formula & symmetry & system & functional & remark & substitution energy [eV] \\
\hline
LaY$_5$Sb$_6$ & C2/m, monoclinic & $\mathrm{Sm_{Y}}$ center (site 3 of 3), sublattice concentration 1/15 & SevenNet-0 (machine-learned potential) & - & 0.0 \\
BaCaLa2Rh & P2/m & Cd substituting for Ca, 1 in 6 & HSE06 hybrid DFT & - & -0.2 \\
ordered W$_{0.75}$Mo$_{0.25}$S$_{0.5}$Se$_{1.5}$ & Cm, monoclinic & $\mathrm{Nb_{W}}$ center (next to 6 Se), sublattice concentration 1/6 & optB88-vdW & doubtful: it includes the strain energy of another functional's geometry & -0.8 \\
Fe$_5$Co$_3$Pt$_8$ & Pm, monoclinic & $\mathrm{Ru_{Fe}}$ center (site 3 of 5), sublattice concentration 1/10 & HSE06 hybrid DFT & - & 1.3 \\
Cd$_4$Hg$_3$Te$_7$ & C2, monoclinic & $\mathrm{Se_{Te}}$ center (site 5 of 7), sublattice concentration 1/14 & OFR2 & doubtful: it includes the strain energy of another functional's geometry & -0.3 \\
BaCuBi & P6$_3$/mmc, hexagonal & $\mathrm{Sn_{Bi}}$ center, sublattice concentration 1/8 & optB88-vdW & - & 0.5 \\
Ti3Nb2VN6 & Pmm2 & Bi substituting for Nb (site 1 of 2), 1 in 8 & r2SCAN meta-GGA & - & 7.3 \\
Nb$_2$O$_5$ & P$\bar{1}$, triclinic & $\mathrm{Sn_{Nb}}$ center, sublattice concentration 1/8 & PET-OMat-S (machine-learned potential) & - & 5.1 \\
Y$_7$Rh$_3$ & P6$_3$mc, hexagonal & $\mathrm{Lu_{Y}}$ center (site 1 of 3), sublattice concentration 1/28 & r2SCAN+SOC & - & -0.1 \\
BaTa$_4$O$_6$ & P4/mmm, tetragonal & $\mathrm{Zr_{Ba}}$ center, sublattice concentration 1/4 & DFT (PBEsol) & - & 4.3 \\
AuCu$_2$InSn$_4$ & P$\bar{3}$m1, trigonal & $\mathrm{Ni_{Cu}}$ center, sublattice concentration 1/8 & SCAN & doubtful: it includes the strain energy of another functional's geometry & -0.5 \\
ScHfIr$_2$ & P4/mmm, tetragonal & $\mathrm{Fe_{Ir}}$ center, sublattice concentration 1/16 & PET-OMat-S (machine-learned potential) & - & 1.3 \\
U$_3$Fe$_2$Si$_7$ & P2/m, monoclinic & $\mathrm{La_{U}}$ center (next to 2 Fe and 12 Si), sublattice concentration 1/6 & DFT-LDA & doubtful: it includes the strain energy of another functional's geometry & 0.4 \\
Ta5Al3 & Cmmm & Si substituting for Al (next to 4 Al and 8 Ta), 1 in 12 & r2SCAN+rVV10 & - & -0.2 \\
Pb2ZrTiO6 & Cm & Y substituting for Zr, 1 in 4 & r2SCAN+SOC & doubtful: it includes the strain energy of another functional's geometry & 2.7 \\
MgTa2O6 & P42/mnm & Sn substituting for Ta, 1 in 8 & DFT (PBEsol) & - & 6.3 \\
LaRu$_2$Ga$_2$B & P4/mmm, tetragonal & $\mathrm{Sn_{Ga}}$ center, sublattice concentration 1/8 & DFT (PBEsol) & - & 0.4 \\
Sr3Fe3Si2NbO14 & P321 & B substituting for Si, 1 in 6 & DFT (PBEsol) & not the ground state & 2.7 \\
SrPdAgGe$_2$ & I$\bar{4}$m2, tetragonal & $\mathrm{Sb_{Ge}}$ center, sublattice concentration 1/10 & r2SCAN+D3(BJ) & - & -0.3 \\
Ti$_4$NbC$_3$N$_2$ & R$\bar{3}$m, rhombohedral & Ti-site vanadium (site 1 of 2), sublattice concentration 1/16 & DFT (PBEsol) & - & 1.3 \\
Mn$_2$CoNi$_5$ & P4/mmm, tetragonal & $\mathrm{Ag_{Mn}}$ center (next to 12 Ni), sublattice concentration 1/8 & DFT (PBEsol) & - & 1.5 \\
tetragonal CaWO$_4$ & - & $\mathrm{Sn_{Ca}}$ center, sublattice concentration 1/8 & optPBE-vdW & doubtful: it includes the strain energy of another functional's geometry & 5.1 \\
wurtzite AlN & P6$_3$mc, hexagonal & $\mathrm{Br_{N}}$ center, sublattice concentration 1/36 & r2SCAN meta-GGA & - & 9.9 \\
Ca$_3$N & P6$_3$/mcm, hexagonal & $\mathrm{C_{N}}$ center, sublattice concentration 1/6 & r2SCAN+rVV10 & - & 3.3 \\
ordered Hf$_{0.5}$Ti$_{1.5}$CSe & P3m1, trigonal & $\mathrm{N_{C}}$ center (next to 3 Hf and 3 Ti), sublattice concentration 1/8 & DFT (PBEsol) & doubtful & -1.5 \\
Ti$_5$MnIr$_6$ & P2/m, monoclinic & $\mathrm{Hf_{Ti}}$ center (next to 8 Ir and 4 Ti), sublattice concentration 1/10 & DFT (PBEsol) & not the ground state & 0.2 \\
Y6Si2SbTe3 & P-1 & Ge substituting for Si, 1 in 6 & PET-OMAD-S (machine-learned potential) & - & -0.4 \\
MgScTaO$_5$ & Amm2, orthorhombic & $\mathrm{F_{O}}$ center (site 2 of 6), sublattice concentration 1/30 & SevenNet-l3i5+D3(BJ) (machine-learned potential) & - & 0.8 \\
Sr3Ca5 & Cmmm & La substituting for Ca (site 2 of 3), 1 in 20 & optB88-vdW & doubtful: it includes the strain energy of another functional's geometry & 0.3 \\
TiPt$_4$S$_3$Se$_7$ & P3m1, trigonal & $\mathrm{As_{S}}$ center (site 1 of 3), sublattice concentration 1/9 & PET-MAD-S 1.6 (machine-learned potential) & doubtful: it includes the strain energy of another functional's geometry & 0.5 \\
La$_9$ScSn$_2$ & P4/mmm, tetragonal & $\mathrm{Ga_{Sn}}$ center, sublattice concentration 1/4 & r2SCAN+SOC & - & 1.0 \\
MgIrGe & P$\bar{6}$2m, hexagonal & $\mathrm{In_{Ge}}$ center (next to 3 Ir and 6 Mg), sublattice concentration 1/9 & DFT-LDA & doubtful: it includes the strain energy of another functional's geometry & 1.2 \\